## Kr [Im-3m]
vdW-DF3-opt1 results
energy relative to fcc: 6.98 meV per atom